DFT results

At the r2SCAN level, hexagonal Hf₆ZnSe₂ in #189 shows a hyperbolic bandwidth of 0.00 eV and a mean interband ε″ (800–2500 nm) of 39.
According to r2SCAN, monoclinic Rh₈PdPt₂ in #12 has a hyperbolic bandwidth of 0.00 eV and a mean interband ε″ (800–2500 nm) of 74.
According to r2SCAN, hexagonal Mg₂Pd₃Sn₃ in #193 has a hyperbolic bandwidth of 0.00 eV and a mean interband ε″ (800–2500 nm) of 44.
At the r2SCAN level, tetragonal Ni₃Si in #139 shows a hyperbolic bandwidth of 0.00 eV and a mean interband ε″ (800–2500 nm) of 47.
According to r2SCAN, rhombohedral In₆Al₇ in #166 has a hyperbolic bandwidth of 0.00 eV and a mean interband ε″ (800–2500 nm) of 98.
At the r2SCAN level, tetragonal ScMg₂Ag in #139 shows a hyperbolic bandwidth of 0.00 eV and a mean interband ε″ (800–2500 nm) of 41.
According to r2SCAN, tetragonal SrAg₄Ga₂ in #136 has a hyperbolic bandwidth of 0.00 eV and a mean interband ε″ (800–2500 nm) of 40.
At the r2SCAN level, tetragonal BaPdO₂ in #123 shows a hyperbolic bandwidth of 0.44 eV and a mean interband ε″ (800–2500 nm) of 1.4.
According to r2SCAN, tetragonal Mg₂Ir₅SnSi₂ in #127 has a hyperbolic bandwidth of 0.00 eV and a mean interband ε″ (800–2500 nm) of 34.
At the r2SCAN level, hexagonal SrCa₂Ge₆ in #191 shows a hyperbolic bandwidth of 0.00 eV and a mean interband ε″ (800–2500 nm) of 29.
According to r2SCAN, Ti4Nb4Rh in I4/mmm has a hyperbolic bandwidth of 0.00 eV and a mean interband ε″ (800–2500 nm) of 62.
According to r2SCAN+rVV10, monoclinic Ba₆PSe₂Br₃ in #12 has a hyperbolic bandwidth of 0.00 eV and a mean interband ε″ (800–2500 nm) of 0.33.
According to r2SCAN, double hexagonal close-packed Pr has a hyperbolic bandwidth of 0.00 eV and a mean interband ε″ (800–2500 nm) of 43.
At the r2SCAN level, LaY3Au2 in Pmc21 shows a hyperbolic bandwidth of 0.00 eV and a mean interband ε″ (800–2500 nm) of 31.
According to r2SCAN, tetragonal Ca₂AgAu₃Zn₄ in #115 has a hyperbolic bandwidth of 0.00 eV and a mean interband ε″ (800–2500 nm) of 49.
At the r2SCAN level, tetragonal CaZn₂Ga₂ in #139 shows a hyperbolic bandwidth of 0.00 eV and a mean interband ε″ (800–2500 nm) of 18.
According to r2SCAN, monoclinic Ta₆Nb₂Au in #12 has a hyperbolic bandwidth of 0.00 eV and a mean interband ε″ (800–2500 nm) of 71.
At the r2SCAN level, orthorhombic Sr₃Al₂ in #65 shows a hyperbolic bandwidth of 0.00 eV and a mean interband ε″ (800–2500 nm) of 26.
According to r2SCAN+rVV10, Ba2AgS2I2 in I4/mmm has a hyperbolic bandwidth of 0.64 eV and a mean interband ε″ (800–2500 nm) of 1.1.
At the r2SCAN level, tetragonal Au₅Zn₄Bi in #123 shows a hyperbolic bandwidth of 0.00 eV and a mean interband ε″ (800–2500 nm) of 65.
At the r2SCAN level, Mg4Sn in Imma shows a hyperbolic bandwidth of 0.00 eV and a mean interband ε″ (800–2500 nm) of 80.
According to r2SCAN, tetragonal Sr₂AgAu₃In₄ in #115 has a hyperbolic bandwidth of 0.00 eV and a mean interband ε″ (800–2500 nm) of 31.
At the r2SCAN level, tetragonal Sc₄Ir₃Al in #123 shows a hyperbolic bandwidth of 0.00 eV and a mean interband ε″ (800–2500 nm) of 42.
At the r2SCAN level, monoclinic ordered Zr₀.₆Ti₀.₄ in #15 shows a hyperbolic bandwidth of 0.00 eV and a mean interband ε″ (800–2500 nm) of 53.
At the r2SCAN level, monoclinic PdAu in #12 shows a hyperbolic bandwidth of 0.00 eV and a mean interband ε″ (800–2500 nm) of 35.
At the r2SCAN level, Ca2In8Al in P4/mmm shows a hyperbolic bandwidth of 0.00 eV and a mean interband ε″ (800–2500 nm) of 61.
At the r2SCAN level, hexagonal Laves phase GdOs₂ shows a hyperbolic bandwidth of 0.00 eV and a mean interband ε″ (800–2500 nm) of 47.
According to r2SCAN, rhombohedral Y₂Mg₁₅Zn₂ in #166 has a hyperbolic bandwidth of 0.00 eV and a mean interband ε″ (800–2500 nm) of 65.
According to r2SCAN, tetragonal MgRuGa₅ in #123 has a hyperbolic bandwidth of 0.00 eV and a mean interband ε″ (800–2500 nm) of 40.
According to r2SCAN, YMg5Ni2 in Immm has a hyperbolic bandwidth of 0.00 eV and a mean interband ε″ (800–2500 nm) of 38.
According to r2SCAN, NaPd3Ge2 in Imma has a hyperbolic bandwidth of 0.00 eV and a mean interband ε″ (800–2500 nm) of 27.
At the r2SCAN level, orthorhombic Mg₂AgIn₃ in #25 shows a hyperbolic bandwidth of 0.00 eV and a mean interband ε″ (800–2500 nm) of 51.